DFT results

compound, symmetry, system, theory, remark, "equilibrium activation energy of diffusion by Ta vacancies, from its most stable site (Ta-rich) [eV]", "equilibrium activation energy of diffusion by Ta vacancies, from its most stable site (N-rich) [eV]"
Ta2N, P-31m, "dissolved Os, rich limits set by the pure elements or spontaneous vacancies, ignoring other compounds", RPBE on r²SCAN geometries, the same calculation in r2SCAN missed its lab check, 4.88, 3.71
tantalum nitride, P-62m, "Ca dissolved, chemical-potential range limited by precipitation of the pure elements or by vacancies forming spontaneously, without other compounds as competing phases", RPBE on r²SCAN geometries, the same calculation in r2SCAN missed its lab check; may not be converged with the cell's size; this route is in doubt, 6.10, 4.13